{"compound": "amorphous indium gallium oxide with an atomic In:Ga ratio of 1:5", "system": "Ga atom (with a share of the trapped electrons; neighbours O at 1.91, 1.99 and 2.03 Å; H at 1.72 Å; nearest metal In at 2.75 Å; 1.72 Å from the defect) at an O vacancy holding one H (charge -1; as H on metal; the missing O was bonded to 1 In and 2 Ga; nearest metals In at 1.9 Å, Ga at 2.0 Å, Ga at 2.8 Å, Ga at 3.5 Å and Ga at 3.6 Å)", "method": "r2SCAN", "remark": "not checked against measurements; a learned potential made the glass; it may ionize in a larger cell; metals trap two of the electrons, and in HSE06 such forms are almost never as stable as charge +1; without the cell's charged background, about 0.2 eV higher per unit of positive charge; with the core hole its sign may differ", "initial-state Ga 1s binding energy relative to the average for gallium in the defect-free film [eV]": 0.08, "initial-state Ga 1s core-level binding energy shift relative to the same atom in the defect-free structure [eV]": -0.12}